DFT (r2SCAN) run on low-density amorphous structure of InGaZnO4 at 4.75 grams per cubic centimetre, Ga atom (bonded to 4 O; 3.96 Å from the defect) at interstitial H (charge -1; as a hydroxyl; nearest metals Ga at 2.3 Å, Zn at 2.4 Å, In at 2.6 Å, Zn at 2.9 Å and In at 3.0 Å) (remark: not checked against measurements; a learned potential made the glass; metals trap two of the electrons, and in HSE06 such forms are almost never as stable as charge +1; without the cell's charged background, about 0.2 eV higher per unit of positive charge; with the core hole its sign may differ) finished: initial-state contribution to the Ga 1s binding energy shift from the average over Ga atoms in the defect-free film = 0.13 eV, initial-state chemical shift of the Ga 1s XPS binding energy from the same atom's defect-free value = -0.26 eV